Computed values

- beta-silicon carbide, Mo atom occupying a C lattice site: DD-RSH-CAM distance from the Mo atom to its nearest neighbour, Si (charge +2) 2.25 Å, displacement of the Mo atom from the lattice site (charge +2) 0.95 Å, distance from the Mo atom to its nearest neighbour, Si (charge +1) 2.22 Å, displacement of the Mo atom from the lattice site (charge +1) 1.01 Å, distance from the Mo atom to its nearest neighbour, Si (charge 0) 2.22 Å, displacement of the Mo atom from the lattice site (charge 0) 1.05 Å